With r2SCAN+rVV10, we obtain for Sc5YSb6 (C2/m, monoclinic) a nearest-neighbour bond length d(Sc–Sb) of 2.89 Å and a nearest-neighbour bond length d(Y–Sb) of 3.03 Å. Calculations on MnNiLiO4 (Imma, orthorhombic) with r2SCAN+U yield a nearest-neighbour bond length d(Mn–O) of 1.90 Å, a nearest-neighbour bond length d(Ni–O) of 1.90 Å and a nearest-neighbour bond length d(Li–O) of 1.92 Å. With DFT (r2SCAN), we obtain for Rh4Ce4Si3 (C2/c, monoclinic) a nearest-neighbour bond length d(Rh–Si) of 2.42 Å and a nearest-neighbour bond length d(Ce–Rh) of 2.79 Å. Calculations on InNaK2Br6 (P2_1/c, monoclinic) with r2SCAN+rVV10 yield a nearest-neighbour bond length d(In–Br) of 2.68 Å, a nearest-neighbour bond length d(Na–Br) of 2.88 Å and a nearest-neighbour bond length d(K–Br) of 3.25 Å. Calculations on Ag3Mg2USe6 (C2/m) with DFT (r2SCAN) yield a nearest-neighbour bond length d(Mg–Se) of 2.73 Å, a nearest-neighbour bond length d(U–Se) of 2.78 Å and a nearest-neighbour bond length d(Ag–Se) of 2.79 Å. With DFT (r2SCAN), we obtain for Ti2Mg2CaO7 (Imm2, orthorhombic) a nearest-neighbour bond length d(Ti–O) of 1.79 Å, a nearest-neighbour bond length d(Mg–O) of 1.99 Å and a nearest-neighbour bond length d(Ca–O) of 2.43 Å. With DFT (r2SCAN), we obtain for Fe3Ti2Sc (P4/mmm, tetragonal) a nearest-neighbour bond length d(Ti–Fe) of 2.57 Å and a nearest-neighbour bond length d(Sc–Fe) of 2.82 Å. With DFT (r2SCAN), we obtain for EuNp4N5 (R-3m) a nearest-neighbour bond length d(Np–N) of 2.39 Å and a nearest-neighbour bond length d(Eu–N) of 2.62 Å. With DFT (r2SCAN), we obtain for Zr4Nb2C3Bi3 (C2/c) a nearest-neighbour bond length d(Nb–C) of 2.24 Å, a nearest-neighbour bond length d(Zr–C) of 2.32 Å and a nearest-neighbour bond length d(Zr–Bi) of 3.07 Å. With DFT (r2SCAN), we obtain for PaBiO4 (I4_1/amd, tetragonal) a nearest-neighbour bond length d(Pa–O) of 2.31 Å and a nearest-neighbour bond length d(Bi–O) of 2.43 Å. Calculations on Hf4SrN6 (Cmcm, orthorhombic) with DFT (r2SCAN) yield a nearest-neighbour bond length d(Hf–N) of 2.00 Å and a nearest-neighbour bond length d(Sr–N) of 2.49 Å. Calculations on Zn2Cu2Ni5 (C2/m, monoclinic) with DFT (r2SCAN) yield a nearest-neighbour bond length d(Ni–Cu) of 2.45 Å, a distance between nearest nickel atoms of 2.47 Å and a nearest-neighbour bond length d(Ni–Zn) of 2.48 Å. With DFT (r2SCAN), we obtain for RhSc6Sb2 (P-62m, hexagonal) a nearest-neighbour bond length d(Sc–Rh) of 2.69 Å and a nearest-neighbour bond length d(Sc–Sb) of 3.00 Å. With DFT (r2SCAN), we obtain for Pu3Tl2LiO12 (R-3m, rhombohedral) a nearest-neighbour bond length d(Pu–O) of 1.79 Å, a nearest-neighbour bond length d(Li–O) of 2.05 Å and a nearest-neighbour bond length d(Tl–O) of 3.08 Å. With r2SCAN+rVV10, we obtain for BiSn2Ag (Cmcm, orthorhombic) a nearest-neighbour bond length d(Ag–Sn) of 2.97 Å and a nearest-neighbour bond length d(Ag–Bi) of 3.02 Å. With DFT (r2SCAN), we obtain for Pt6MnY (P4/mmm, tetragonal) a nearest-neighbour bond length d(Mn–Pt) of 2.76 Å, a distance between nearest platinum atoms of 2.76 Å and a nearest-neighbour bond length d(Y–Pt) of 2.84 Å. With r2SCAN+U, we obtain for Cr5Sr9O18 (Cmc2_1, orthorhombic) a nearest-neighbour bond length d(Cr–O) of 1.78 Å and a nearest-neighbour bond length d(Sr–O) of 2.35 Å. Calculations on MnSb4O6Cl2 (P212121) with r2SCAN+U yield a nearest-neighbour bond length d(Sb–O) of 1.96 Å, a nearest-neighbour bond length d(Mn–O) of 2.12 Å, a nearest-neighbour bond length d(Mn–Cl) of 2.50 Å and a nearest-neighbour bond length d(Sb–Cl) of 3.10 Å. With DFT (r2SCAN), we obtain for V4AuInC2 (P-6m2) a nearest-neighbour bond length d(V–C) of 2.01 Å, a nearest-neighbour bond length d(V–Au) of 2.81 Å and a nearest-neighbour bond length d(V–In) of 2.91 Å. Calculations on Ce3PrPm2N6 (C2/m) with DFT (r2SCAN) yield a nearest-neighbour bond length d(Ce–N) of 2.48 Å, a nearest-neighbour bond length d(Pm–N) of 2.57 Å and a nearest-neighbour bond length d(Pr–N) of 2.61 Å. With DFT (r2SCAN), we obtain for KBe2H5 (C2) a nearest-neighbour bond length d(Be–H) of 1.40 Å and a nearest-neighbour bond length d(K–H) of 2.60 Å. With DFT (r2SCAN), we obtain for GaIr5Sc2Si2 (P4/mbm, tetragonal) a nearest-neighbour bond length d(Ir–Si) of 2.38 Å, a nearest-neighbour bond length d(Sc–Si) of 2.65 Å and a nearest-neighbour bond length d(Ir–Ga) of 2.68 Å. With DFT (r2SCAN), we obtain for Pt2AuZn3 (P4/mmm) a nearest-neighbour bond length d(Pt–Zn) of 2.64 Å and a nearest-neighbour bond length d(Au–Zn) of 2.80 Å. With DFT (r2SCAN), we obtain for Rh3FeTi8 (P4/mmm, tetragonal) a nearest-neighbour bond length d(Ti–Fe) of 2.58 Å and a nearest-neighbour bond length d(Ti–Rh) of 2.67 Å. With DFT (r2SCAN), we obtain for K2SnCl4·H2O (Pnma, orthorhombic) a nearest-neighbour bond length d(O–H) of 0.97 Å, a nearest-neighbour bond length d(H–Cl) of 2.33 Å, a nearest-neighbour bond length d(Sn–Cl) of 2.58 Å and a nearest-neighbour bond length d(K–O) of 2.80 Å. With DFT (r2SCAN), we obtain for Ni4MnLa2Ge3 (P-4m2, tetragonal) a nearest-neighbour bond length d(Ni–Ge) of 2.41 Å, a nearest-neighbour bond length d(Mn–Ni) of 2.44 Å and a nearest-neighbour bond length d(La–Ni) of 3.18 Å. With DFT (r2SCAN), we obtain for SnInPt2Ca (P2_1/m, monoclinic) a nearest-neighbour bond length d(Pt–Sn) of 2.58 Å, a nearest-neighbour bond length d(Pt–In) of 2.71 Å and a nearest-neighbour bond length d(Ca–Pt) of 3.01 Å. Calculations on TiAl2Ca3Si3O13F2 (P-1, triclinic) with DFT (r2SCAN) yield a nearest-neighbour bond length d(Si–O) of 1.63 Å, a nearest-neighbour bond length d(Al–F) of 1.83 Å, a nearest-neighbour bond length d(Ti–O) of 1.84 Å, a nearest-neighbour bond length d(Ca–O) of 2.24 Å and a nearest-neighbour bond length d(Ca–F) of 2.28 Å. With r2SCAN+rVV10, we obtain for LaSb (P4/mmm, tetragonal) a nearest-neighbour bond length d(La–Sb) of 3.42 Å. Calculations on PaTl2Cl6 (P2_1/c, monoclinic) with r2SCAN+rVV10 yield a nearest-neighbour bond length d(Pa–Cl) of 2.64 Å and a nearest-neighbour bond length d(Tl–Cl) of 3.21 Å. With r2SCAN+U, we obtain for BaCeTi2O5 (P4/mmm) a nearest-neighbour bond length d(Ti–O) of 1.99 Å, a nearest-neighbour bond length d(Ce–O) of 2.60 Å and a nearest-neighbour bond length d(Ba–O) of 2.81 Å. With r2SCAN+rVV10, we obtain for C26H20FeN10O4S2 (P-1) a nearest-neighbour bond length d(O–H) of 0.98 Å, a nearest-neighbour bond length d(C–H) of 1.08 Å, a nearest-neighbour bond length d(C–N) of 1.18 Å, a nearest-neighbour bond length d(C–O) of 1.35 Å, a distance between nearest carbon atoms of 1.38 Å and a nearest-neighbour bond length d(C–S) of 1.61 Å.